Task: estimate the PBE0-D3(BJ)/SMD//B3LYP-D4 result for the aqueous cleavage of the Si-C bond of Si(OH)3-CH2F (a cluster model of a low-k film, as made or after a plasma) by OH⁻ (3 further explicit waters, etchant at 1 mol/L, associative path) (remark: this method missed its lab check).
Answer: Gibbs free energy of the reactant complex relative to the separated reactants at 25 °C -14.9 kJ mol⁻¹, Gibbs free energy of the first transition state (Si-O bond formation) relative to the separated reactants at 25 °C 36.9 kJ mol⁻¹, Gibbs free energy change for forming the intermediate adduct from the separated reactants at 25 °C 12.2 kJ mol⁻¹, free energy of the second transition state (Si–C bond breaking and hydrogen transfer) relative to the isolated reactants at 25 °C 96.3 kJ mol⁻¹ and ΔG of the product complex vs. separated reactants (25 °C) -110.3 kJ mol⁻¹

Q: What does ωB97M-V/SMD//B3LYP-D4 give for the hydrolytic cleavage of the Si-O bond in aqueous Si(CH3)2(OH)-OH (a cluster representing a low-k OSG dielectric) (associative pathway in pure water, 3 extra explicit H2O) (remark: this method missed its lab check)?
A: The Gibbs free energy of the reactant complex relative to the separated reactants at 25 °C is 12.5 kJ mol⁻¹, the relative Gibbs free energy of TS1 (Si-O bond forming and 3 H transfers, 25 °C, separated reactants set to zero) is 130.9 kJ mol⁻¹, the ΔG for forming the first intermediate, an adduct, from the separate reactants at 25 °C is 119.7 kJ mol⁻¹, the free energy of intermediate 2 (an adduct) with respect to the isolated reactants at 25 °C is 136.8 kJ mol⁻¹, the Gibbs free energy of the third intermediate (adduct) relative to the separated reactants at 25 °C is 120.7 kJ mol⁻¹ and the Gibbs energy of the fourth transition state relative to the separated reactants, Si-O breaks and 3 H transfers, 25 °C is 130.0 kJ mol⁻¹.

Q: What does PBE0-D3(BJ)/SMD//B3LYP-D4 give for Zr–O bond cleavage in Zr(OH)F2-OZr(OH)3 (a cluster model of ZrO2) by OH⁻ in aqueous solution (microsolvated by 3 additional H2O, c(etchant) = 1 mol/L, bond hydrolysis) (remark: this method missed its lab check; includes the metal's uptake of water; the metal may hold too few waters; forms with a further bridge, which can be much lower, were left out)?
A: The Gibbs free energy of the reactant complex relative to the separated reactants at 25 °C is -114.8 kJ mol⁻¹, the Gibbs free energy of activation for Zr–O bond cleavage at 25 °C relative to the separated reactants is -62.1 kJ mol⁻¹ and the ΔG of the product complex vs. separated reactants (25 °C) is -79.4 kJ mol⁻¹.

Task: estimate the DLPNO-CCSD(T)/CBS//B3LYP-D4 plus ωB97M-V/SMD solvation result for the aqueous oxidation of the Si-H bond of SiH2(CH3)-H (a cluster model of hydrogen-rich SiC or SiCO) by HO2⁻ (extra explicit H2O: 3, etchant: 1 mol/L, reaction type: multistep oxidation) (remark: this method missed its lab check).
Answer: Gibbs free energy of the reactant complex relative to the separated reactants at 25 °C 18.8 kJ mol⁻¹, Gibbs free energy of the first transition state (Si-O bond formation) relative to the separated reactants at 25 °C 41.9 kJ mol⁻¹, Gibbs free energy change for forming the intermediate adduct from the separated reactants at 25 °C 33.6 kJ mol⁻¹, Gibbs free energy of TS2 (H–O formation, Si–H and O–O cleavage, H transfer) relative to the separated reactants at 25 °C 74.6 kJ mol⁻¹ and ΔG of the product complex vs. separated reactants (25 °C) -438.2 kJ mol⁻¹

Q: What does ωB97M-V/C-PCM//B3LYP-D4 give for the aqueous cleavage of the Ge-Si bond of GeH(OH)2-SiH3 (a cluster model of SiGe) by F⁻ with NH4⁺ (3 further explicit waters, etchant at 1 mol/L, its parts already together, associative path) (remark: this method missed its lab check)?
A: The Gibbs free energy of the reactant complex relative to the separated reactants at 25 °C is 12.3 kJ mol⁻¹, the Gibbs free energy of the first transition state (Ge-F bond formation) relative to the separated reactants at 25 °C is 35.0 kJ mol⁻¹, the ΔG for forming the first intermediate, an adduct, from the separate reactants at 25 °C is 20.0 kJ mol⁻¹, the free energy of the second transition state (Ge–Si bond breaking) relative to the isolated reactants at 25 °C is 131.1 kJ mol⁻¹, the Gibbs free energy of the second intermediate (bond cleaved, new group on the central atom) relative to the separated reactants at 25 °C is 121.2 kJ mol⁻¹ and the Gibbs energy ΔG of transition state 3 (hydrogen transfer step) with respect to infinitely separated reactants at 25 °C is 125.9 kJ mol⁻¹.

Task: estimate the LC-ωPBE-D3(BJ)/SMD//B3LYP-D4 result for the aqueous cleavage of the Si-Si bond of SiH(SiH3)2-SiH3 (a cluster model of silicon) by HF2⁻ (no further explicit waters, etchant at 1 mol/L, direct path with no adduct) (remark: this method missed its lab check; with so few waters the separated reactants lie too high, so the etchant seems too reactive).
Answer: Gibbs free energy of the reactant complex relative to the separated reactants at 25 °C 30.9 kJ mol⁻¹, G(TS1) − G(separated reactants) for Si-F formation and Si-Si cleavage at 25 °C 105.4 kJ mol⁻¹, G_rel of the intermediate after bond scission and attachment of a new group to the center (25 °C, reference: separated reactants) 98.7 kJ mol⁻¹, Gibbs free energy of the second transition state (H transfer) relative to the separated reactants at 25 °C 98.2 kJ mol⁻¹ and ΔG of the product complex vs. separated reactants (25 °C) -42.4 kJ mol⁻¹

Q: What does r2SCAN-D4/SMD//B3LYP-D4 give for Hf–O bond cleavage in Hf(OH)3-OHf(OH)3 (a cluster model of HfO2) by OH⁻ in aqueous solution (microsolvated by 6 additional H2O, c(etchant) = 1 mol/L, bond hydrolysis) (remark: this method missed its lab check; includes the metal's uptake of water; the metal may hold too few waters; forms with a further bridge, which can be much lower, were left out)?
A: The Gibbs free energy of the reactant complex relative to the separated reactants at 25 °C is -146.7 kJ mol⁻¹, the Gibbs free energy of activation for Hf–O bond cleavage at 25 °C relative to the separated reactants is -100.3 kJ mol⁻¹ and the ΔG of the product complex vs. separated reactants (25 °C) is -129.3 kJ mol⁻¹.